rhombohedral As2BeCs4 [R-3m, no. 166] by vdW-DF3-opt1 => V/N 41 Å³/atom
Cu2AlGaS4 [C2] by hybrid DFT (HSE06) => V/N 19 Å³/atom